Calculated properties

Q: What does DFT-HSE06 give for diffusion of the O vacancy in bulk monoclinic HfO2 (charge 0) (remark: the same calculation in r2SCAN missed its lab check; not relaxed in its magnetic state)?
A: The migration barrier of the O vacancy is 2.09 eV.